First-principles data

| Crystal | System | Functional | Remark | Result |
|---|---|---|---|---|
| monoclinic ZrO₂ | Li_Zr defect, charge -2, spin 1/2, about C1 symmetry | PBEsol on HSE06 geometries | this charge is never the stable one | net spin on all the Li atoms 0.00 electrons; net spin on all the O atoms 1.04 electrons; net spin on all the Zr atoms -0.04 electrons |
| rock-salt MgO | (Li_Mg + N_O) complex, charge 0, spin 1, about C2v symmetry | DD-PBE0 on HSE06 geometries | - | net spin on all the Li atoms 0.02 electrons; net spin on all the Mg atoms 0.06 electrons; net spin on all the N atoms 1.62 electrons; net spin on all the O atoms 0.30 electrons |
| α-quartz SiO₂ | (Zr_Si + Liᵢ) complex, charge 0, spin 1/2, about C2 symmetry | DD-PBE0 on HSE06 geometries | - | net spin on all the Li atoms 0.01 electrons; net spin on all the O atoms 0.26 electrons; net spin on all the Si atoms 0.01 electrons; net spin on all the Zr atoms 0.72 electrons |